Computed values

r²SCAN predicts that a neutral sulfur monovacancy (3-fold site) in Ba₂LaCu₅S₆ (C2/m) (42-atom supercell, elemental reference states) (remark: doubtful: it includes the strain energy of another functional's geometry) has a defect formation enthalpy ΔH_f of 3.11 eV.

SCAN+rVV10 gives a neutral Mn-on-Se antisite in MnNiSe2O8 (P-3m1) (36-atom cell, from the pure elements) (remark: not the ground state; doubtful: it includes the strain energy of another functional's geometry) a defect formation enthalpy ΔH_f of -2.29 eV.

r²SCAN predicts that neutral oxygen in an interstitial position in Hf₂Se₃Te (C2/m) (24-atom supercell, elemental reference states) (remark: doubtful: it includes the strain energy of another functional's geometry) has a defect formation enthalpy ΔH_f of -1.56 eV.

PBEsol gives a neutral H vacancy in H4MnO2Cl2 (C2/m) (36-atom cell, from the pure elements) (remark: not the ground state) a defect formation enthalpy ΔH_f of 1.31 eV.

HSE06 gives a neutral indium monovacancy (site 1 of 3) in RhIn₆ (P4/mmm) (28-atom simulation cell, Rh-rich chemical potentials) (remark: doubtful: it includes the strain energy of another functional's geometry) a defect formation enthalpy ΔH_f of -0.13 eV.

r²SCAN gives a neutral phosphorus-on-nitrogen antisite defect (site 4 of 5) in InAl₅N₅P (Cm) (36-atom supercell, elemental reference states) a defect formation enthalpy ΔH_f of 3.23 eV.

HSE06 gives neutral oxygen in an interstitial position in VCr₂AlB₄ (Pmmm) (32-atom supercell, elemental reference states) (remark: doubtful: it includes the strain energy of another functional's geometry) a defect formation enthalpy ΔH_f of -1.58 eV.

r²SCAN gives a neutral silver monovacancy in Mg₄PdAg₂Sn (R3̄m) (32-atom supercell, elemental reference states) a defect formation enthalpy ΔH_f of 0.32 eV.

r2SCAN-L predicts that a neutral tellurium monovacancy in BeGaAlTe₄ (I4̄) (35-atom supercell, elemental reference states) (remark: doubtful: it includes the strain energy of another functional's geometry) has a defect formation enthalpy ΔH_f of 2.42 eV.

PET-MAD-S 1.6+D3(BJ) (machine-learned potential) gives a neutral selenium-on-sulfur antisite defect in Cd₂Zn₃SSe₄ (C2) (40-atom supercell, elemental reference states) a defect formation enthalpy ΔH_f of 0.33 eV.

PET-OMat-S (machine-learned potential) gives a neutral platinum-on-scandium antisite defect in Mg₂Sc₂Pt₃ (R3̄m) (49-atom supercell, elemental reference states) a defect formation enthalpy ΔH_f of 1.60 eV.

rMS-RPBEl predicts that a neutral Sn interstitial in Zr3SnTe8 (P63mc) (24-atom cell, from the pure elements) (remark: doubtful: it includes the strain energy of another functional's geometry) has a defect formation enthalpy ΔH_f of -1.08 eV.

OFR2 predicts that a neutral titanium monovacancy (next to 6 C) in TiMoCN (P3̄m1) (32-atom supercell, elemental reference states) (remark: doubtful: it includes the strain energy of another functional's geometry) has a defect formation enthalpy ΔH_f of 4.60 eV.

PBEsol gives a neutral Ti vacancy in Ba3ScTi2O9 (P-3m1) (30-atom cell, from the pure elements) a defect formation enthalpy ΔH_f of 15.36 eV.

PBEsol predicts that a neutral copper-on-aluminum antisite defect in CaCu₂Al (P6₃/mmc) (32-atom supercell, elemental reference states) (remark: doubtful) has a defect formation enthalpy ΔH_f of 0.80 eV.

r²SCAN gives a neutral hafnium monovacancy (site 1 of 2) in Hf₂CSn (R3m) (28-atom supercell, elemental reference states) a defect formation enthalpy ΔH_f of 4.14 eV.

LDA predicts that a neutral strontium monovacancy (site 2 of 2) in Sr₈AsP₅ (I4̄) (28-atom supercell, elemental reference states) (remark: doubtful: it includes the strain energy of another functional's geometry) has a defect formation enthalpy ΔH_f of 4.22 eV.

HSE06 gives neutral magnesium in an interstitial position in Ti₆Rh₇Al₁₆ (Fm3̄m) (29-atom supercell, elemental reference states) (remark: doubtful: it includes the strain energy of another functional's geometry) a defect formation enthalpy ΔH_f of 0.28 eV.

SOGGA predicts that a neutral nickel-on-ruthenium antisite defect in RuPt₂NiAl₄ (I4/mmm) (32-atom supercell, elemental reference states) (remark: doubtful: it includes the strain energy of another functional's geometry) has a defect formation enthalpy ΔH_f of 0.54 eV.

LAK gives a neutral carbon interstitial in W₂Cr₂CN₃ (P6̄m2) (32-atom supercell, elemental reference states) (remark: doubtful: it includes the strain energy of another functional's geometry) a defect formation enthalpy ΔH_f of 3.82 eV.

PBEsol predicts that a neutral silver monovacancy (next to 2 Ag, 3 Al and 7 Zn) in Ag₃Zn₄Al₂ (C2/m) (36-atom supercell, elemental reference states) has a defect formation enthalpy ΔH_f of 0.71 eV.

PET-OMAD-S (machine-learned potential) predicts that a neutral gallium monovacancy (site 1 of 4) in Ga₇AsSb₆ (Imm2) (28-atom supercell, elemental reference states) has a defect formation enthalpy ΔH_f of 2.15 eV.

r2SCAN+SOC predicts that a neutral hafnium monovacancy in Hf₆NO (R3̄) (32-atom supercell, elemental reference states) (remark: doubtful: it includes the strain energy of another functional's geometry) has a defect formation enthalpy ΔH_f of 3.56 eV.

PET-OMat-S (machine-learned potential) gives a neutral silver-on-ruthenium antisite defect (next to 2 Co, 4 Nb and 6 Ru) in Nb₃Ru₅Co₂Ag₂ (Pm) (24-atom supercell, elemental reference states) a defect formation enthalpy ΔH_f of 1.26 eV.